{"compound": "isolated neutral La–Os atom pair", "system": "lowest-energy electronic solution found, vs. two non-interacting atoms", "method": "scalar-relativistic r²SCAN", "remark": "not checked against measurements", "pair potential V(r) at r = 0.4 Å [eV]": 8947.7, "pair potential V(r) at r = 0.45 Å [eV]": 6221.4, "pair potential V(r) at r = 0.5 Å [eV]": 4476.3, "pair potential V(r) at r = 0.6 Å [eV]": 2461.3, "pair potential V(r) at r = 0.7 Å [eV]": 1406.2, "pair potential V(r) at r = 0.8 Å [eV]": 834.8}
{"compound": "the gas-phase oxidative addition MoBr4 + H2 → MoH2Br4", "method": "transition-state theory with Eckart tunneling on PW6B95-D3(BJ)//ωB97X-D3(BJ)", "remark": "the same calculation in ωB97M-V missed its lab check on rates; part of the path wasn't followed, so the barrier may be higher; needs a change of spin, so may be far slower; may be far slower at low pressure; a path in another spin may be far faster", "log10 k (k in cm³ molecule⁻¹ s⁻¹, 100 °C, singlet path, high-pressure limit)": -37.1, "log10 k (k in cm³ molecule⁻¹ s⁻¹, 200 °C, singlet path, high-pressure limit)": -31.7, "log10 k (k in cm³ molecule⁻¹ s⁻¹, 300 °C, singlet path, high-pressure limit)": -28.2, "log10 k (k in cm³ molecule⁻¹ s⁻¹, 400 °C, singlet path, high-pressure limit)": -25.8}
{"compound": "methyl-terminated amorphous SiO2 with residual OH (2.8 Si-CH3 and 1.4 OH per nm²), a model of SiOCH", "system": "reaction O-H* + APTES → O-Si(OEt)2(C3H8N)* + EtOH (APTES = (3-aminopropyl)triethoxysilane), 1.45 nm² periodic slab model", "method": "optB88-vdW//r²SCAN+rVV10", "remark": "r2SCAN+rVV10 missed its lab check on barriers; one patch of a glass that a learned potential made; the slab may have a lower form", "activation barrier from the adsorbed state [eV]": 1.18, "transition-state energy relative to the separated reactants [eV]": -0.48}
{"compound": "the gas-phase reaction Ca(NMe2)2 → CaH(NMe2) + MeN=CH2", "method": "PBE0-D3(BJ)", "remark": "not checked against measurements", "reaction enthalpy at 298 K [kJ/mol]": 171.9, "reaction entropy change at 298 K, 1 bar [J/(mol K)]": 171}
{"compound": "gaseous CdI2", "system": "name: cadmium diiodide", "method": "binary-encounter-Bethe (BEB) theory on Hartree-Fock orbitals with an ωB97M-V threshold", "remark": "not checked against measurements", "Maxwellian electron-impact ionization rate coefficient at Te = 2 eV [m³/s]": 8e-16, "Maxwellian electron-impact ionization rate coefficient at Te = 3 eV [m³/s]": 5.7e-15, "Maxwellian electron-impact ionization rate coefficient at Te = 5 eV [m³/s]": 3.1e-14, "Maxwellian electron-impact ionization rate coefficient at Te = 10 eV [m³/s]": 1.3e-13}
{"compound": "Al3Y", "space_group": "P63/mmc, hexagonal", "system": "missing Al atom", "method": "RPBE + transition-state theory with r²SCAN vibrations", "remark": "the same calculation in r2SCAN missed its lab check on diffusion in compounds", "log10(D_defect,c / cm² s⁻¹) at 300 °C": -8.7}
{"compound": "gas-phase reaction IrCp(vtms)(CO) → IrCp(vtms) + CO", "system": "vtms: vinyltrimethylsilane", "method": "PBE0-D3(BJ)", "Ir-C bond length to the leaving ligand in the reactant [Å]": 1.818, "sum of Wiberg-Mayer bond orders to the leaving ligand": 1.21, "reciprocal of the compliance constant of the bond that breaks [N/m]": 457, "QTAIM charge of the leaving ligand in the reactant [e]": -0.21, "electronic bond dissociation energy without fragment relaxation [kJ/mol]": 340}
{"compound": "a-In-Zn-O (cation ratio In:Zn = 1:5)", "system": "Zn atom (bonded to 3 O; 1.66 Å from the defect) at an O vacancy (charge 0; the missing O was bonded to 1 In and 4 Zn; nearest metals Zn at 1.7 Å, Zn at 1.7 Å, In at 2.3 Å, Zn at 2.3 Å and Zn at 2.4 Å)", "method": "HSE06 on r²SCAN geometries", "remark": "such values missed their lab check; a learned potential made the glass; it may ionize in a larger cell; the sign means little, as η is near 1", "electric quadrupole interaction constant C_Q(⁶⁷Zn) [MHz]": -17.6}
{"compound": "the gas-phase dissociation Mg(vinyl)Cl → Mg(vinyl) + Cl", "method": "ωB97M-V//ωB97X-D3(BJ)", "remark": "not checked against measurements", "bond strength (BDE, 0 K) [eV]": 4.95}
{"compound": "transformation of SiF3(OB(OH)2) into SiF4 and B(OH)3 by reaction with HF under aqueous conditions", "system": "non-ionized species at 1 mol·L⁻¹ in pure water, solvent not modeled explicitly", "method": "PBE0-D3(BJ)/SMD//B3LYP-D4", "remark": "ωB97M-V favors borates' fluorination far too much, to judge by measurements; the continuum hydrates HF too weakly", "free-energy change ΔG from reactants to products at 25 °C [kJ/mol]": -26.2}
{"compound": "CaRh2Ge2", "space_group": "I4/mmm, tetragonal", "method": "r²SCAN + spin-orbit coupling + Boltzmann transport", "remark": "the same calculation in r2SCAN missed its lab check", "ρph along the a axis at 673 K [μΩ-cm]": 40.0, "electron-phonon resistivity at 673 K along [001] [μΩ-cm]": 21.6, "ρph,avg at 673 K (average over directions) [μΩ-cm]": 31.2}
{"compound": "Σ9 (221)[1-10] symmetric tilt grain boundary in bcc W", "method": "DFT (PBEsol)", "remark": "the same calculation in r2SCAN missed its lab check", "γGB [J/m²]": 2.772}
{"compound": "oxygen interstitial defect in amorphous In-Ga-Zn oxide of metal composition In:Ga:Zn = 5:1:3", "system": "at a site where it rests at charge 0 as a peroxide ion, with O bonded to In at 2.15 Å, In at 2.15 Å, Ga at 2.33 Å, and O bonded to Ga at 1.91 Å, In at 2.51 Å", "method": "r2SCAN meta-GGA", "remark": "a learned potential made the glass; not checked against measurements, and a related check on crystals missed; one site in one model", "charge-state transition level (0/-2) referenced to the VBM [eV]": 0.60}
{"compound": "rutile-structured TiO2 with 1 aluminum substituted for titanium and 1 interstitially incorporated hydrogen per 8 formula units", "system": "film orientation: (101), in-plane lattice: clamped to IrO2, space group: P1, configuration: lowest in energy found", "method": "DFT-LDA", "remark": "not checked against measurements; for one orientation of the dopants", "E(strained) − E(stress-free) [meV per formula unit]": 6.7, "mean of the two in-plane principal stresses (tension taken as positive) [GPa]": -1.8, "εin-plane imposed through the basal lattice constant (tensile strain positive) [%]": -2.19, "imposed in-plane lattice strain via the c-axis length (+ = tensile) [%]": 7.76}
{"compound": "amorphous Si3N4 film surface with NH2 and NH site densities of 4.3 and 4.3 nm⁻², respectively", "system": "reaction N-H* + RuCpEt(CO)2 → N-RuEt(CO)2* + CpH (RuCpEt(CO)2 = dicarbonyl(cyclopentadienyl)(ethyl)ruthenium), 1.16 nm² supercell, gas pressure 10 Pa", "method": "transition-state theory on ωB97M-V//r²SCAN+rVV10", "remark": "r2SCAN+rVV10 missed its lab check on sticking probabilities; a higher saddle may lie on the way; its edge-sharing tetrahedra may be unusually reactive; one patch of a glass that a learned potential made; the slab has a lower form", "activation energy of the reaction from the adsorbed state, from the local Arrhenius slope at 250 °C [eV]": 2.01, "log k (base 10, k in s⁻¹) for the surface reaction from the adsorbed state at 250 °C": -7.3, "base-10 logarithm of the reverse rate coefficient in s⁻¹ at 250 °C": 6.7, "log10 of the reaction probability at 250 °C": -17.6}
{"compound": "β-ZrF4 (-111) surface", "system": "top Zr atom (originally bonded to 6 F) carrying 2 py (py = pyridine), in-plane supercell area: 1.80 nm2", "method": "r²SCAN+rVV10", "remark": "a state may be metastable", "QTAIM charge of the Zr atom [e]": 2.83, "total Bader charge of the ligands [e]": 0.30, "displacement of the Zr atom away from the surface [Å]": -0.02, "shortest bond distance from the Zr atom to the surface [Å]": 1.98, "number of remaining Zr–surface bonds": 5}
{"compound": "a-Al2O3 with a surface OH coverage of 7.2 per nm²", "system": "reaction [CH3S]* + Mo(CO)6 → [CH3S]Mo(CO)5* + CO at a full inhibitor layer of methanethiol (bound by MeSH + OH* → CH3S* + H2O; 4.5 per nm²), 1.11 nm² supercell, gas pressure 10 Pa", "method": "transition-state theory on ωB97M-V//r²SCAN+rVV10", "remark": "not checked against measurements; one patch of a glass that a learned potential made; the slab has a lower form; with estimated vibrations", "lg(r_net / s⁻¹) per site, competing pathways excluded, T = 150 °C": -6.4, "lg(r_net / s⁻¹) per site, competing pathways excluded, T = 250 °C": -5.1, "lg(r_net / s⁻¹) per site, competing pathways excluded, T = 350 °C": -4.2}
{"compound": "HBr adsorbed on the clean Co(0001) surface", "system": "adsorbed as the whole molecule, 1.19 per square nanometre", "method": "r²SCAN+rVV10", "remark": "at best metastable, as a reacted form is lower in r2SCAN+rVV10", "minimum Br-Co distance between adsorbate Br and surface Co [Å]": 2.66, "largest Br-H bond length change, adsorbed minus free molecule [Å]": 0.015}
{"compound": "polar orthorhombic ZrO2 whose cation sites are 3.12% La and 3.12% Y, with 1.56% of the O sites vacant to compensate", "system": "σ = 0, Zr30LaYO63 SQS (one configuration), monodomain, direction 1 = longest axis, direction 3 = +P defined from the fluorite structure", "method": "HSE06 hybrid DFT", "remark": "not checked against measurements", "elastic stiffness constant C11 [GPa]": 334, "elastic stiffness constant C22 [GPa]": 374, "elastic stiffness constant C33 [GPa]": 375, "elastic stiffness constant C23 [GPa]": 121, "elastic stiffness constant C13 [GPa]": 98, "elastic stiffness constant C12 [GPa]": 128}
{"compound": "InGaZnO4", "space_group": "P2/m, monoclinic", "system": "defect pair of a missing In atom and an Al atom occupying a Zn lattice site, Ga and Zn ordered in rows, charge -1, spin 1/2, on the In site with 6 O at a mean 2.19 Å, about Cs symmetry, nucleus: In with 6 O at 2.10 to 2.28 Å, 2.22 Å from the atom with the most spin, mean of 2 alike", "method": "HSE06 hybrid DFT", "indium-115 quadrupole coupling constant eQV_zz/h [MHz]": 154, "EFG asymmetry parameter η": 0.54, "site spin magnetisation (Voronoi-cell integration) [electrons]": -0.005, "local s-channel spin population (PAW-sphere projection) [electrons]": -0.003, "PAW-sphere p spin population of the atom [electrons]": -0.005}
{"compound": "Sc-doped polar orthorhombic Hf0.5Zr0.5O2 (Pca2₁) with Sc on 6.25% of cation sites and charge-compensating vacancies on 1.56% of O sites", "system": "uniform cation-plane-crossing switching path through Pbcm (oxygen crosses), (111) film, ε_biax = 0%, one quasirandom Hf15Zr15Sc2O63 cell", "method": "r²SCAN+rVV10", "mean anion travel with respect to the cation sublattice [Å]": 0.704, "path-averaged dynamical charge of the anion [e]": -2.02}
{"compound": "Pt(111) with one Pt atom 4.6 Å below the surface replaced by Br", "method": "BEEF-vdW on rescaled rev-vdW-DF2 geometries", "remark": "the same calculation in rev-vdW-DF2 missed its lab check on pure metals", "Br_Pt defect formation energy with chemical potentials fixed by gas-phase HBr minus ½ H2 for Br and the elemental solid for Pt [eV]": 3.00}
{"compound": "reaction AlH3(N(CH3)3)* → AlH3* + N(CH3)3* on Ir(111) precovered with 11.6 Al per nm²", "system": "periodic surface cell of 1.03 square nanometres", "method": "r²SCAN+rVV10//rev-vdW-DF2", "remark": "the same calculation in rev-vdW-DF2 missed its lab check on clean surfaces' barriers; the barrier may be too high, as the path starts above the reactants' lowest state; the saddle has no imaginary mode on a rigid slab; the search may have missed a lower arrangement of the layer", "Ea,app (from the gas-phase reactant) [eV]": -1.39}
{"compound": "C on O's site in a stack of amorphous Al2O3 between TiN(001) electrodes with 5.2 more O per nm²", "system": "site coordinated to 2 Al and 1 Ti, 2.0 Å from the electrode's surface plane at interface 1, 8.6×10¹³ cm⁻²", "method": "DFT (PBEsol)", "remark": "one site in one model; not checked against measurements", "energy of formation with respect to graphite and isolated O2 molecules, with the Fermi level set by the electrode [eV]": 8.02}